{"compound": "bare ruthenium(0001)", "system": "reaction SiH(NMe2)3 → Si(NMe2)3* + H* (SiH(NMe2)3 = tris(dimethylamino)silane) at a full inhibitor layer of butanethiol (bound by BuSH → C4H9S* + ½ H2; 5.7 per nm²), surface cell area 1.57 nm², p = 10 Pa", "method": "transition-state theory on r²SCAN+rVV10", "remark": "not checked against measurements; from a constrained structure, not a true saddle; the inhibitors move aside, over an unknown barrier; with estimated vibrations", "activation energy of the reaction from the adsorbed state, from the local Arrhenius slope at 250 °C [eV]": 5.76, "log10(ν / s⁻¹) of the reaction out of the adsorbed state at 250 °C": 10.4, "log k (base 10, k in s⁻¹) for the surface reaction from the adsorbed state at 250 °C": -45.1, "log10 of the reaction probability at 250 °C": -59.3}
{"compound": "amorphous Si₃N₄ surface with 4.3 NH₂ nm⁻² and 4.3 NH nm⁻²", "system": "reaction N-H* + Hf(NMe2)4 → N-Hf(NMe2)3* + HNMe2 (Hf(NMe2)4 = tetrakis(dimethylamido)hafnium) at a full inhibitor layer of benzoic acid (bound by PhCOOH + NH2* → C7H5O2* + NH3; 4.3 per nm²), less one molecule per cell,, surface cell area 1.16 nm², p = 10 Pa", "method": "transition-state theory on r²SCAN+rVV10", "remark": "not checked against measurements; a higher saddle may lie on the way; its edge-sharing tetrahedra may be unusually reactive; one patch of a glass that a learned potential made; the slab has a lower form; with estimated vibrations", "activation energy of the reaction from the adsorbed state, from the local Arrhenius slope at 250 °C [eV]": 3.54, "log10(ν / s⁻¹) of the reaction out of the adsorbed state at 250 °C": 8.6, "log k (base 10, k in s⁻¹) for the surface reaction from the adsorbed state at 250 °C": -25.6, "log k_b (base 10, backward reaction, s⁻¹) at 250 °C": 7.9, "log10 of the reaction probability at 250 °C": -38.8}
{"compound": "bare copper(111)", "system": "reaction HfCp(NMe2)3 → C11H22HfN3* + H* (by C-H scission; HfCp(NMe2)3 = (cyclopentadienyl)tris(dimethylamido)hafnium) at a full inhibitor layer of butanoic acid (bound by nPrCOOH → C4H7O2* + ½ H2; 6.1 per nm²), less one molecule per cell,, surface cell area 1.48 nm², p = 10 Pa", "method": "transition-state theory on optB88-vdW//r²SCAN+rVV10", "remark": "not checked against measurements; a higher saddle may lie on the way; an unconfirmed saddle; the inhibitors move aside, over an unknown barrier; with estimated vibrations", "activation energy of the reaction from the adsorbed state, from the local Arrhenius slope at 250 °C [eV]": 2.81, "log k (base 10, k in s⁻¹) for the surface reaction from the adsorbed state at 250 °C": -14.3, "log10 of the reaction probability at 250 °C": -26.5}
{"compound": "amorphous SiO₂ surface bearing 4.1 OH groups per nm²", "system": "reaction C4H7O2* + H2 → nPrCOOH + H* at a full inhibitor layer of butanoic acid (bound by nPrCOOH + OH* → C4H7O2* + H2O; 3.4 per nm²), surface cell area 1.45 nm², p = 10 Pa", "method": "transition-state theory on r²SCAN+rVV10", "remark": "this method missed its lab check on layers' densities and losses; a lower path may exist; one patch of a glass that a learned potential made; the saddle covers only part of the step; the slab has a lower form", "activation energy of the reaction from the adsorbed state, from the local Arrhenius slope at 250 °C [eV]": 1.49, "log10(ν / s⁻¹) of the reaction out of the adsorbed state at 250 °C": 9.7, "log k (base 10, k in s⁻¹) for the surface reaction from the adsorbed state at 250 °C": -4.6, "log k_b (base 10, backward reaction, s⁻¹) at 250 °C": 5.5, "log10 of the reaction probability at 250 °C": -17.3}
{"compound": "clean Ge(100)-p(2×2) with buckled dimers", "system": "reaction Ge2H6 → GeH2(GeH3)* + H*, surface cell area 1.28 nm², p = 10 Pa", "method": "transition-state theory on optB88-vdW//r²SCAN+rVV10", "remark": "r2SCAN+rVV10 missed its lab check on sticking probabilities; a lower path may exist", "activation energy of the reaction from the adsorbed state, from the local Arrhenius slope at 250 °C [eV]": 0.46, "log k (base 10, k in s⁻¹) for the surface reaction from the adsorbed state at 250 °C": 7.3, "log k_b (base 10, backward reaction, s⁻¹) at 250 °C": 0.0, "log10 of the site-normalised forward rate (s⁻¹) at 250 °C, reverse step neglected": 0.6}
{"compound": "aminated monoclinic HfO2(001), with 3.8 bridging NH2 and 3.8 bridging OH per nm²", "system": "reaction MoF6 → MoF5* + F*, 1.06 nm² cell, gas at 10 Pa", "method": "transition-state theory on rev-vdW-DF2//r²SCAN+rVV10", "remark": "this method missed its lab check on sticking probabilities; includes a surface proton's move; other bonds change too; the slab has a lower form", "activation energy of the reaction from the adsorbed state, from the local Arrhenius slope at 250 °C [eV]": 0.28, "log k (base 10, k in s⁻¹) for the surface reaction from the adsorbed state at 250 °C": 10.1, "log10 of the site-normalised forward rate (s⁻¹) at 250 °C, reverse step neglected": 4.0}
{"compound": "clean TiN(100) surface", "system": "reaction [C4H9S]* + AlHMe2 → Me* + [C4H9S]AlHMe (AlHMe2 = hydridodimethylaluminium) at a full inhibitor layer of butanethiol (bound by BuSH → C4H9S* + ½ H2; 5.6 per nm²), surface cell area 1.78 nm², p = 10 Pa", "method": "transition-state theory on r²SCAN+rVV10", "remark": "not checked against measurements; from a constrained structure, not a true saddle; its electronic state is in doubt; other bonds change too; the reference layer relaxed to a lower form; the top may be a constrained point on the way into the layer; with estimated vibrations", "activation energy of the reaction from the adsorbed state, from the local Arrhenius slope at 250 °C [eV]": 1.26, "log10(ν / s⁻¹) of the reaction out of the adsorbed state at 250 °C": 12.1, "log k (base 10, k in s⁻¹) for the surface reaction from the adsorbed state at 250 °C": -0.1}
{"compound": "Si₀.₅Ge₀.₅(100) with Si-OH and Ge-H on every dimer, zigzagging between the two sides of the row", "system": "reaction O-H* + MoO2Cl2 → O-MoO2Cl* + HCl at a full inhibitor layer of (dimethylamino)trimethylsilane (bound by SiMe3(NMe2) + H* → SiC3H9* + C2H7N; 3.3 per nm²), less one molecule per cell,, surface cell area 1.22 nm², p = 10 Pa", "method": "transition-state theory on HSE06-D3(BJ)//r²SCAN+rVV10", "remark": "not checked against measurements; one random arrangement of the alloy; with estimated vibrations", "activation energy of the reaction from the adsorbed state, from the local Arrhenius slope at 400 °C [eV]": 0.74, "log k (base 10, k in s⁻¹) for the surface reaction from the adsorbed state at 400 °C": 7.7, "log k_b (base 10, backward reaction, s⁻¹) at 400 °C": 10.6, "log10 of the reaction probability at 400 °C": -3.2}